DFT results

With r2SCANh, we obtain for Na3Ag2AuS3 (space group Pnma, No. 62) (remark: without LO-TO splitting) a highest Γ-point phonon frequency of 338 cm⁻¹. With r2SCAN, we obtain for a Ba6Mg12Bi11Sb(11-22) slab (space group P31m, No. 157) a surface energy σ of 0.37 J/m². With r2SCAN, we obtain for Rb3O (space group P6_3/mcm, No. 193) a lowest principal plasma energy of 1.72 eV, a ratio of the second-largest to the largest principal plasma energy of 0.72, a flat-surface solar absorptance of 75 %, a luminous transmittance in daylight (10 nm film) of 87 %, a −Re(ε)/Im(ε) at a wavelength of 633 nm of 0.00 and a R(633 nm) of 17 %. Calculations on CaMgAl4C4 (space group P2/m, No. 10) with r2SCAN yield a density ρ of 2.99 g/cm³, a formation energy with respect to competing phases of 17 meV per atom and a crystal binding energy relative to isolated atoms of 5.12 eV/atom.